First-principles data

We ran DFT (r2SCAN) on tetragonal Hf2NbGa (P4/mmm) and found that its density of states within about 0.2 eV of the Fermi energy is 0.932 states/eV per atom and its avg. Fermi velocity vF is 3.876 10⁵ m/s.

We ran HSE06+D3(BJ) on a sheet of Hf3PtS4Te4 (P2/m) (1 layer) and found that its density of states within about 0.2 eV of the Fermi energy is 0.211 states/eV per atom.